According to DFT-PBEsol, a single W adatom on the Ru(0001) surface alloy with 25 at.% Cr in the outermost layer (remark: the added element's arrangement is assumed) has a minimum adatom–Ru distance at the TS of the lowest-barrier hop of 2.27 Å, an adatom z coordinate at the saddle point of the easiest hop, with the clean surface's topmost atom at z = 0 of 1.71 Å, a Bader charge in the transition state (TS) of the easiest hop of 0.30 e and an absolute Hirshfeld spin moment of the adatom at the saddle point of the easiest hop of 0.08 Bohr magnetons.